Calculated properties

When the (10-1) surface of BiIrO4 (P21/c) (ending in 2 O over O) is calculated with r²SCAN, the moment within spheres of topmost atoms (Ir) is 0.01 μB.

We ran r2SCAN with HSE06 band edges on a Mg dopant on an Y site (Mg_Y) in monoclinic YSnF7 (P2_1/c) (remark: further charges may be stable) and found that its zero phonon line (electron capture at charge 0) is 4.27 eV, its relaxation energy (electron capture at charge 0) is 2.39 eV, its mean phonon energy (electron capture at charge 0) is 42 meV, its lower bound on the Huang Rhys factor (electron capture at charge 0) is 56.6, its classical barrier to nonradiative capture (electron capture at charge 0) is 0.37 eV and its emission peak if radiative (electron capture at charge 0) is 1.87 eV.

When the (001) surface plane of orthorhombic BaLu2O4 (Pnma) (terminated by O over BaO) is calculated with r²SCAN, the filled surface states above valence top is 0.25 eV, the empty surface states below conduction bottom is 0.40 eV and the tensile surface stress averaged over directions is 0.0 N/m.

We ran r²SCAN on the (100) surface of BaHfS3 (Pnma) (ending in 2 S over Ba, from the bulk band edges) and found that its electron affinity is 4.83 eV.